polar Pca2₁ phase of HfO2 with 6.25 cat.% Ba and compensating vacancies on 3.12% of O sites, zero stress, one Hf30Ba2O62 special quasirandom structure (SQS)
functional: HSE
mean static permittivity (at fixed strain): 22.0
static permittivity along the long axis a (at fixed strain): 20.6
static permittivity along b (at fixed strain): 21.9
static permittivity along the polar axis c (at fixed strain): 23.7

yttrium–scandium co-doped tetragonal HfO2 (P42/nmc), on 3.12% and 3.12% of cation sites respectively, with 1.56% of O sites vacant as compensation, zero stress, one Hf30YScO63 special quasirandom structure (SQS)
functional: HSE
remark: the same calculation in r2SCAN+rVV10 missed its lab check; the tetragonal cell is distorted, and is tetragonal only on average
mean static permittivity (at fixed strain): 33.4
lowest principal static permittivity (at fixed strain): 19.1
middle principal static permittivity (at fixed strain): 33.6
highest principal static permittivity (at fixed strain): 47.7

monoclinic (P21/c) ZrO2 with Y on 12.5% of the cation sites and compensating vacancies on 3.12% of the O sites, stress-free, one quasi-random Zr28Y4O62 cell
functional: DFT-LDA
mean static permittivity (at fixed strain): 19.0
mean optical permittivity: 5.10
lowest principal static permittivity (at fixed strain): 16.4
middle principal static permittivity (at fixed strain): 19.4
highest principal static permittivity (at fixed strain): 21.1

monoclinic (P21/c) HfO2 with Sc on 3.12% of the cation sites and Ta on 3.12% of the cation sites, stress-free, one quasi-random Hf30ScTaO64 cell
functional: HSE
mean static permittivity (at fixed strain): 17.2
lowest principal static permittivity (at fixed strain): 14.5
middle principal static permittivity (at fixed strain): 17.7
highest principal static permittivity (at fixed strain): 19.5

monoclinic P21/c ZrO2 with 6.25% Si substitution on the cation sublattice and 1.56% uncompensated vacancies on the O sublattice, zero stress, one Zr30Si2O63 special quasirandom structure (SQS)
functional: GGA-PBEsol
remark: not checked against measurements
mean static permittivity (at fixed strain): 20.1
mean optical permittivity: 5.31
lowest principal static permittivity (at fixed strain): 17.3
middle principal static permittivity (at fixed strain): 20.4
highest principal static permittivity (at fixed strain): 22.7

polar orthorhombic (Pca21) ZrO2 with Ta on 12.5% of the cation sites and N on 6.25% of the anion sites, zero stress, one Zr28Ta4O60N4 special quasirandom structure (SQS)
functional: GGA-PBEsol
mean static permittivity (at fixed strain): 27.6
static permittivity along the long axis a (at fixed strain): 23.6
static permittivity along b (at fixed strain): 29.5
static permittivity along the polar axis c (at fixed strain): 29.7

Ruddlesden-Popper Sr2TiO4, (001) film clamped to the lattice of SrRuO3, space group I4/mmm, the ideal Ruddlesden-Popper cell's axes a ≤ b, single domain at 0 K and fixed strain
functional: GGA-PBEsol
remark: the same calculation in r2SCAN+rVV10 missed its lab check
mean static permittivity: 102
static permittivity normal to the film: 19.1
static permittivity along a: 143
static permittivity along b: 143
static permittivity along c: 19.1

rutile-phase TiO2 containing 2 Al in place of Ti and 1 vacant O site per 8 formula units, lowest arrangement found, (100) film at 0% biaxial strain, space group Cm, the ideal rutile cell's axes, single domain at 0 K and fixed strain
functional: DFT-LDA
remark: the same calculation in r2SCAN+rVV10 missed its lab check; undoped rutile TiO2 comes out much too soft
mean static permittivity: 43.2
static permittivity normal to the film: 31.2
static permittivity along a: 31.3
static permittivity along b: 31.3
static permittivity along c: 67.0

Ruddlesden-Popper Sr4Ti3O10, (001) film at 0% biaxial strain, space group Cmce, the ideal Ruddlesden-Popper cell's axes a ≤ b, single domain at 0 K and fixed strain
functional: DFT-LDA
remark: the same calculation in r2SCAN+rVV10 missed its lab check
mean static permittivity: 148
static permittivity normal to the film: 35.5
static permittivity along a: 204
static permittivity along b: 204
static permittivity along c: 35.5

polar orthorhombic (Pca21) Hf0.5Zr0.5O2 with Gd on 6.25% of the cation sites and Ta on 6.25% of the cation sites, stress-free, one quasi-random Hf14Zr14Gd2Ta2O64 cell
functional: GGA-PBEsol
mean static permittivity (at fixed strain): 25.0
static permittivity along the long axis a (at fixed strain): 21.9
static permittivity along b (at fixed strain): 27.9
static permittivity along the polar axis c (at fixed strain): 25.3

polar orthorhombic (Pca21) HfO2 with Ga on 18.8% of the cation sites and compensating vacancies on 4.69% of the O sites, stress-free, one quasi-random Hf26Ga6O61 cell
functional: HSE
mean static permittivity (at fixed strain): 21.4
static permittivity along the long axis a (at fixed strain): 19.3
static permittivity along b (at fixed strain): 22.2
static permittivity along the polar axis c (at fixed strain): 22.8

perovskite SrTiO3 with 4 Sr replaced by La and 4 Ti by Sc in a supercell of 8 formula units, one quasi-random atomic arrangement, lattice vectors frozen at their stress-free values, symmetry P1, pseudo-cubic axes a, b, c from shortest to longest, one domain at 0 K
functional: DFT-LDA
remark: the same calculation in r2SCAN+rVV10 missed its lab check; the cell is polar, so this may be a frozen ferroelectric's response; omits the quantum motion that keeps real SrTiO3 non-polar
mean static permittivity: 58.6
static permittivity along a: 56.1
static permittivity along b: 68.7
static permittivity along c: 51.1

tetragonal P42/nmc Hf0.25Zr0.75O2 with Y substituting 12.5% of the cation sites and charge-compensating vacancies on 3.12% of the O sites, zero stress, one Zr21Hf7Y4O62 special quasirandom structure (SQS)
functional: r²SCAN
remark: the same calculation in r2SCAN+rVV10 missed its lab check; the tetragonal cell is distorted, and is tetragonal only on average
mean static permittivity (at fixed strain): 34.8
lowest principal static permittivity (at fixed strain): 28.1
middle principal static permittivity (at fixed strain): 35.2
highest principal static permittivity (at fixed strain): 41.1

anatase TiO2:N,F (1 N and 1 F at O sites, 8-formula-unit cell), lowest arrangement found, stress-free, space group Cmm2, the ideal anatase cell's axes a ≤ b, single domain at 0 K and fixed strain
functional: r2SCAN+rVV10 with PBEsol's Born charges and ε∞
remark: this method missed its lab check
mean static permittivity: 46.5
static permittivity along a: 52.6
static permittivity along b: 60.6
static permittivity along c: 26.2

P21/c monoclinic phase of ZrO2 with La dopants at 6.25% of cation sites and charge-neutralizing O vacancies at 1.56% of sites, coherent with the (111) plane of the polar phase at +3% biaxial strain, in its own most stable orientation, one SQS supercell (Zr30La2O63)
functional: DFT-LDA
remark: not checked against measurements
mean static permittivity (at fixed strain): 21.7
static permittivity normal to the film (at fixed strain, with its long axis at about 55° to the film's normal, its twofold axis at about 55° to the film's normal and the normal within its obtuse angle): 21.5
mean optical permittivity: 5.40
lowest principal static permittivity (at fixed strain): 18.3
middle principal static permittivity (at fixed strain): 22.3
highest principal static permittivity (at fixed strain): 24.4

rutile TiO2, (100) film strained 25% of the way to the lattice of RhO2, space group Pnnm, the ideal rutile cell's axes, single domain at 0 K and fixed strain
functional: DFT-LDA
remark: the same calculation in r2SCAN+rVV10 missed its lab check; functionals disagree on whether it's polar; undoped rutile TiO2 comes out much too soft
mean static permittivity: 362
static permittivity normal to the film: 251
static permittivity along a: 251
static permittivity along b: 233
static permittivity along c: 600

polar orthorhombic (Pca21) ZrO2 with Ce on 9.38% of the cation sites, stress-free, one quasi-random Zr29Ce3O64 cell
functional: r²SCAN
mean static permittivity (at fixed strain): 28.1
static permittivity along the long axis a (at fixed strain): 23.3
static permittivity along b (at fixed strain): 29.6
static permittivity along the polar axis c (at fixed strain): 31.4

(Y, Nb) co-doped SrHfO3 perovskite (1 Y and 1 Nb on Hf sites per 8 f.u.), lowest arrangement found, stress-free, space group P-1, pseudocubic axes a ≤ b ≤ c, single domain at 0 K and fixed strain
functional: DFT-LDA
remark: the same calculation in r2SCAN+rVV10 missed its lab check
mean static permittivity: 36.5
static permittivity along a: 42.5
static permittivity along b: 37.8
static permittivity along c: 29.3

monoclinic (P21/c) ZrO2 with S on 3.12% of the anion sites, relaxed lattice, Zr32O62S2 simulation cell
functional: HSE
mean static permittivity (at fixed strain): 20.7
lowest principal static permittivity (at fixed strain): 17.2
middle principal static permittivity (at fixed strain): 21.6
highest principal static permittivity (at fixed strain): 23.2

ZrO2 with the tetragonal P42/nmc structure, lattice-matched to the polar phase's (101) plane under +1% biaxial strain, in its own preferred orientation by energy
functional: GGA-PBEsol
remark: the same calculation in r2SCAN+rVV10 missed its lab check
mean static permittivity (at fixed strain): 53.2
static permittivity normal to the film (at fixed strain, with its fourfold axis at about 45° to the film's normal): 43.0
lowest principal static permittivity (at fixed strain): 19.1
middle principal static permittivity (at fixed strain): 68.7
highest principal static permittivity (at fixed strain): 71.9

tetragonal P42/nmc ZrO2 with Sr substituting 6.25% of the cation sites and charge-compensating vacancies on 3.12% of the O sites, coherent with the (111) plane of the polar phase at 0% biaxial strain, in its own most stable orientation, one SQS supercell (Zr30Sr2O62)
functional: GGA-PBEsol
remark: the same calculation in r2SCAN+rVV10 missed its lab check
mean static permittivity (at fixed strain): 43.1
static permittivity normal to the film (at fixed strain, with its fourfold axis at about 55° to the film's normal): 36.1
lowest principal static permittivity (at fixed strain): 27.3
middle principal static permittivity (at fixed strain): 47.0
highest principal static permittivity (at fixed strain): 54.9

rutile TiO2 with 1 Si for Ti in 8 formula units, (110) film at +2% biaxial strain, space group P1, the ideal rutile cell's axes a ≤ b, single domain at 0 K and fixed strain
functional: DFT-LDA
remark: the same calculation in r2SCAN+rVV10 missed its lab check; a very soft mode makes the permittivity uncertain normal to the film; functionals disagree on how polar it is; for one orientation of the dopants; the cell is polar, so this may be a frozen ferroelectric's response; undoped rutile TiO2 comes out much too soft
mean static permittivity: 219
static permittivity normal to the film: 199
static permittivity along a: 143
static permittivity along b: 213
static permittivity along c: 302

P21/c monoclinic phase of HfO2 with Be dopants at 9.38% of cation sites and charge-neutralizing O vacancies at 4.69% of sites, zero stress, one Hf29Be3O61 special quasirandom structure (SQS)
functional: HSE
mean static permittivity (at fixed strain): 15.6
lowest principal static permittivity (at fixed strain): 13.9
middle principal static permittivity (at fixed strain): 16.1
highest principal static permittivity (at fixed strain): 16.9

tetragonal (P42/nmc) ZrO2 with Se on 6.25% of the anion sites, relaxed lattice, Zr32O60Se4 simulation cell
functional: r²SCAN
remark: the same calculation in r2SCAN+rVV10 missed its lab check; the tetragonal cell is distorted, and is tetragonal only on average; the cell is held, and may deform if free; linear only in small fields
mean static permittivity (at fixed strain): 36.7
lowest principal static permittivity (at fixed strain): 21.7
middle principal static permittivity (at fixed strain): 38.6
highest principal static permittivity (at fixed strain): 49.9